Computed values

r2SCAN run on monoclinic HfO2 (space group P21/c), Lu on Hf's site next to N on O's site (remark: the host may rearrange around Lu_Hf–N_O(+2); the host may rearrange around N_O(+3)) finished: Eb (energy released on pairing) for Lu_Hf (q = -1) + N_O (q = +3) ⇌ (Lu_Hf-N_O) (q = +2) = 1.00 eV
PBE0 run on alpha-quartz SiO2, P–As complex (P_Si–As_Si) finished: Eb (energy released on pairing) for As_Si (q = +1) + P_Si (q = +1) ⇌ (As_Si-P_Si) (q = +2) = -1.21 eV